Computed values

Calculations on C substituting for N in Ba2IrAgN [P4/mmm] (1 in 6) with r²SCAN+D3(BJ)-ATM+SOC yield a density of states within about 0.4 eV of the Fermi level of 0.380 states/eV per atom.
Calculations on a neutral missing F atom (4-fold site) in KLi2F3 [I4/mmm, no. 139] (54-atom supercell, referenced to the pure elements) with WC (remark: doubtful: it includes the strain energy of another functional's geometry) yield a defect formation energy of 6.87 eV.